Simulation summary

Task: estimate the r2SCAN+rVV10 result for hexagonal AlB5N5Sb [No. 187].
Answer: formation energy 2.32 eV/atom

Task: estimate the PET-OMat-S (machine-learned potential) result for Pd3Ni7 [C2/m].
Answer: formation energy 0.03 eV/atom

Task: estimate the SevenNet-0 (machine-learned potential) result for C4H9P7 [P21/m] (remark: doubtful: it includes the strain energy of another functional's geometry).
Answer: formation energy 0.14 eV/atom

Q: What does r2SCAN meta-GGA give for Y2FeNiGe4 [Amm2]?
A: The formation energy is -0.57 eV/atom.

Q: What does r2SCAN meta-GGA give for Cd4S2SeTe [C2]?
A: The formation energy is -0.71 eV/atom.

Task: estimate the HSE06 hybrid DFT result for rhombohedral LuAP (LuAlO3) [No. 160].
Answer: formation energy -3.29 eV/atom

Q: What does r2SCAN meta-GGA give for monoclinic MgPbAsO4F [No. 15]?
A: The formation energy is -2.17 eV/atom.

Task: estimate the DFT-LDA result for rhombohedral Sn2TiSe6 [No. 148] (remark: doubtful: it includes the strain energy of another functional's geometry).
Answer: formation energy -0.55 eV/atom

Task: estimate the SevenNet-l3i5 (machine-learned potential) result for VNi2Si3 [I-42d].
Answer: formation energy -0.35 eV/atom

Q: What does PET-OMat-S (machine-learned potential) give for hexagonal CrMo2N [No. 194]?
A: The formation energy is 0.11 eV/atom.

Task: estimate the rev-vdW-DF2 result for Ti2Ta2SSe7 [P3m1].
Answer: formation energy -1.02 eV/atom

Q: What does SevenNet-l3i5 (machine-learned potential) give for rhombohedral Al2Ga2BaO7 [No. 155]?
A: The formation energy is -2.30 eV/atom.

Task: estimate the MACE-MPA-0 (machine-learned potential) result for orthorhombic HfGeW2Si2 [No. 38].
Answer: formation energy 0.00 eV/atom

Q: What does DFT (PBEsol) give for cubic Zn4RuY [No. 216]?
A: The formation energy is -0.30 eV/atom.

Q: What does DFT-LDA give for HfIr6Sn [P4/mmm] (remark: doubtful: it includes the strain energy of another functional's geometry)?
A: The formation energy is -0.38 eV/atom.

Task: estimate the PET-OMat-S (machine-learned potential) result for Mn5Fe4Rh [P4/mmm].
Answer: formation energy 0.04 eV/atom

Q: What does DFT (PBEsol) give for SrCaY4O8 [Amm2]?
A: The formation energy is -3.44 eV/atom.

Q: What does HSE06 hybrid DFT give for rhombohedral Al4HgP4Te [No. 160]?
A: The formation energy is -0.55 eV/atom.

Task: estimate the DFT (PBEsol) result for monoclinic SrCF [No. 12].
Answer: formation energy -1.92 eV/atom

Task: estimate the TM result for monoclinic WSbBi [No. 12] (remark: doubtful: it includes the strain energy of another functional's geometry).
Answer: formation energy 0.16 eV/atom

Task: estimate the vdW-DF3-opt2 result for AgCuBr6 [R-3].
Answer: formation energy -0.34 eV/atom

Task: estimate the OFR2 result for rhombohedral SbSe2 [No. 166] (remark: doubtful: it includes the strain energy of another functional's geometry).
Answer: formation energy -0.17 eV/atom

Q: What does HSE06 hybrid DFT give for hexagonal SnZnY [No. 194] (remark: doubtful: it includes the strain energy of another functional's geometry)?
A: The formation energy is -0.70 eV/atom.

Task: estimate the DFT (PBEsol) result for tetragonal NbZrCN [No. 123].
Answer: formation energy -1.25 eV/atom

Task: estimate the OFR2 result for tetragonal Ni2CoMg5O8 [No. 123] (remark: not the ground state; doubtful: it includes the strain energy of another functional's geometry).
Answer: formation energy -2.04 eV/atom

Q: What does DFT (PBEsol) give for Hf3ZrC3N [Amm2]?
A: The formation energy is -1.28 eV/atom.

Q: What does r2SCAN meta-GGA give for monoclinic Co3Ru2Mn [No. 12] (remark: doubtful)?
A: The formation energy is 0.13 eV/atom.

Task: estimate the SevenNet-0 (machine-learned potential) result for trigonal SnAl2MgO6 [No. 164].
Answer: formation energy -2.45 eV/atom

Q: What does MS1 give for tetragonal In2Sc6ON [No. 123]?
A: The formation energy is -1.36 eV/atom.

Q: What does r2SCAN+rVV10 give for C2H6Zn [P21/c]?
A: The formation energy is -0.07 eV/atom.

Q: What does MACE-MPA-0 (machine-learned potential) give for In4AlP4Sb [Imm2]?
A: The formation energy is -0.25 eV/atom.

Task: estimate the MS-PBEl result for orthorhombic ordered In0.75Al0.25Sn [No. 65] (remark: doubtful: it includes the strain energy of another functional's geometry).
Answer: formation energy 0.05 eV/atom